DFT results

Calculations on Mo3Ru (space group No. 71) with MS0 yield a density of states N(E) averaged over approximately EF ± 0.2 eV of 0.877 states/eV per atom and a mean magnitude of the group velocity on the Fermi surface of 4.496 10⁵ m/s.

With r2SCAN+rVV10, we obtain for SrSn4 (space group No. 139) a heat of formation of -0.3 eV per atom.

Calculations on TaTiW8 (space group P-1) with hybrid DFT (HSE06) yield a V/N of 16 A^3/atom.

Calculations on PbGe (space group No. 12) (under 2 GPa) with DFT-LDA yield a V/N of 28 A^3/atom.

Calculations on La2Hf2O7 (space group No. 227) (using the Lu2Hf2O7 cell parameters) with DD-RSH-CAM yield a calculated band gap of 7.2 eV. In experiments on La2Hf2O7 (Fd-3m), the band gap is 5.6 eV (film, photoconductivity).

Calculations on SrHg3Ga (space group No. 107) (ε = +1.5% along [100], all other strain components zero) with DFT (r2SCAN) (remark: without LO-TO splitting) yield a highest-frequency Γ mode without LO–TO splitting of 167 cm-1.

Calculations on SrMg2H6 (space group No. 123) with HSE06+BSE yield a n(589 nm) with excitonic effects of 2.070.

With HSE06+D3, we obtain for C2HgN2Te2 (space group No. 14) a calculated band gap of 2.6 eV.

With hybrid DFT (HSE06), we obtain for TiV2C (space group No. 63) a density of states N(E) averaged over approximately EF ± 0.2 eV of 0.462 states/eV per atom.

Calculations on BaAg2InSn (space group No. 119) with SCAN+rVV10 yield a V/N of 26 A^3/atom.

With DFT (r2SCAN), we obtain for MgLu2GeO6 (space group R3) (+2.4% biaxial strain in the (0001) plane) a strain energy of 15.36 meV/atom and an average in-plane normal stress (+ tensile, − compressive) of 9.057 GPa.

With DFT (PBEsol), we obtain for Co2FeAl (space group No. 225) (biaxial ε∥ = -2%, (001) plane) a V/N of 11 A^3/atom.

With PET-OMAD-S (machine-learned potential), we obtain for LiSeSbS (space group Pm) a compression modulus of 40 GPa.

With DFT (PBEsol), we obtain for CuInSSe (space group No. 24) (-1.5% axial strain in the [001] direction) (remark: without LO-TO splitting) a highest-frequency Γ mode without LO–TO splitting of 299 cm-1.

With rVV10, we obtain for Pd2PtSn (space group P4/mmm) (-4.5% biaxial strain in the (001) plane, other dimensions held) (remark: without LO-TO splitting) a highest-frequency Γ mode without LO–TO splitting of 237 cm-1.

With LC-ωPBE, we obtain for Na2SrCdCl6 (space group No. 225) a calculated lowest direct bandgap of 10.31 eV.

Calculations on ordered Ge0.4375Si0.5625 (space group No. 156) with HSE12s yield a calculated band gap of 0.8 eV.

With DFT (PBEsol), we obtain for NaKF2 (space group R-3m) a heat of formation of -2.7 eV per atom.

With DFT (PBEsol), we obtain for Ba2CaAl2As4 (space group No. 12) a heat of formation of -1.0 eV per atom.

With hybrid DFT (HSE06), we obtain for Lu2InSe (space group R-3m) a density of states N(E) averaged over approximately EF ± 0.2 eV of 0.356 states/eV per atom and a mean magnitude of the group velocity on the Fermi surface of 6.387 10⁵ m/s.

Calculations on Cu2Zn3O5 (space group No. 160) with DFT (r2SCAN) yield a density of 5.793 g cm⁻³, a mean nearest-neighbour (NN) spacing of 1.944 Å, a unit cell dimension a of 3.194 Å, a lattice constant c of 39.23 Å and an average Cu-site bond length (4 nearest neighbors) of 1.957 Å.

With DFT-LDA, we obtain for MnRe3Ga4Si4 (space group No. 107) (remark: doubtful: it includes the strain energy of another functional's geometry) a heat of formation of -0.3 eV per atom.

With AK13, we obtain for BaCaTi2O6 (space group No. 146) a calculated band gap of 3.7 eV.

Calculations on NbLiCu4 (space group No. 216) (using the NbPdCu4 cell parameters) with r2SCAN+SOC yield a density of states N(E) averaged over approximately EF ± 0.2 eV of 0.640 states/eV per atom.

With HISS, we obtain for La4Ti2MgZnN2 (space group No. 139) a V/N of 23 A^3/atom.

Calculations on TaRu3Ge2 (space group No. 123) (-1.6% axial strain in the [001] direction) with DFT (r2SCAN) (remark: without LO-TO splitting) yield a highest-frequency Γ mode without LO–TO splitting of 261 cm-1.

Calculations on InGa2Al2N5 (space group No. 8) with DFT (PBEsol) yield a heat of formation of -0.8 eV per atom.

Calculations on RbAs (space group No. 63) with DFT (PBEsol) yield a density of states N(E) averaged over approximately EF ± 0.2 eV of 0.372 states/eV per atom.

Calculations on CaCd2ZnTe4 (space group No. 82) with DFT-LDA yield a V/N of 33 A^3/atom.

With PBEsol+DMFT, we obtain for TaNiCoCu3 (space group No. 160) a max. long-lived d moment (PM state) of 0.278 μ_B, a max. instantaneous d moment of 1.442 μ_B and a quasiparticle mass enhancement of 1.291.

Calculations on Bi4S4Br2ICl (space group Fmm2) with HSE06+D3 (remark: doubtful: the cell and its end members may not have kept one structure) yield a ΔH_mix relative to Bi2S2BrI (Pmm2) and Bi2S2BrCl (Pmm2) of 3.782 meV/atom.

With DFT (r2SCAN), we obtain for AgInTe2 (space group No. 122) a lowest Γ-point phonon frequency excluding acoustic modes (imaginary reported as negative) of 29.08 cm-1.